Calculated properties

Within r2SCAN, Sr3In2Sn4 (space group C2/m) is found to have a reflectance at 450 nm of 58 %, a reflectance at 550 nm of 53 %, a reflectance at 633 nm of 52 % and a reflectance at 650 nm of 52 %.
Within r2SCAN+U+rVV10, Cs₃MnBr₅ (space group I4/mcm, No. 140) is found to have a depth of the other spin channel's band edge below the valence band maximum of 0.06 eV and an energy separation between the spin-up and spin-down conduction band minima of 0.04 eV.
Sc₂MgTiN (space group P4/mmm, No. 123) was studied in r2SCAN, where its K_0 equals 111 GPa.
Within r2SCAN+rVV10, C16H15FN2Pd (space group C2/c) is found to have a mean atomic volume of 10 A^3/atom.